| Crystal | Case | Functional | Remark | Result |
|---|---|---|---|---|
| F-terminated m-HfO$_2$(-111) (18.3 F nm⁻²) | surface O atom (bonded to 2 Hf; 3.6 Å below the adsorbate-free surface's top heavy atom) beside intact adsorbed SiH(NMe2)3, coverage 0.76 per nm² | HSE06 ΔSCF on r2SCAN+rVV10 geometries | its lab check passed, but had no case like this; the surface is metastable, as it has a lower form; a bond of the surface opens | core-level O 1s binding energy (from the vacuum level of the adsorbate-free surface, calibrated to one measured line) 536.91 eV; core-level O 1s binding-energy shift (relative to the substrate's own line) -1.04 eV |
| hydroxylated wz-ZnO(0001) (5.6 μ-OH nm⁻²) | surface O atom (bonded to H and Zn; accepting an H bond from O; 0.6 Å above the adsorbate-free surface's top heavy atom) beside reacted B2H6 (rearranged), coverage 0.92 per nm² | HSE06 ΔSCF on r2SCAN+rVV10 geometries | its lab check passed, but had no case like this; the slab has an unscreened polarization field; the slab's own field lowers the top's lines by roughly 0.2 eV against the substrate's; other products may be lower | core-level O 1s binding energy (from the vacuum level of the adsorbate-free surface, calibrated to one measured line) 534.29 eV; core-level O 1s binding-energy shift (relative to the substrate's own line) 1.17 eV |
| hydroxylated hexagonal La$_2$O$_3$(0001) with a surface OH concentration of 10.0 × 10¹⁴ cm⁻² | surface O atom (bonded to 2 H and 2 La; donating an H bond to O; 0.2 Å below the adsorbate-free surface's top heavy atom) beside reacted Cl2 (split into 2 × Cl (on La)), coverage 0.83 per nm² | PBEsol ΔSCF on r2SCAN+rVV10 geometries | its lab check passed, but had no case like this; one of several forms of this termination; the surface is metastable, as it has a lower form; other products may be lower; a little less sure, as it converged slowly | core-level O 1s binding energy (from the vacuum level of the adsorbate-free surface, calibrated to one measured line) 536.82 eV |
| hydroxylated monoclinic ZrO$_2$(001) surface (7.5 bridging OH/nm²) | O atom (in C2H3O2; bonded to C; accepting 2 H bonds from O) of reacted acetic acid (split into C2H3O2 (on Zr) and H (on O)), coverage 0.93 per nm² | PBEsol ΔSCF on r2SCAN+rVV10 geometries | its lab check passed, but had no case like this; other products may be lower | core-level O 1s binding energy (from the vacuum level of the adsorbate-free surface, calibrated to one measured line) 536.63 eV; core-level O 1s binding-energy shift (relative to the substrate's own line) 1.49 eV |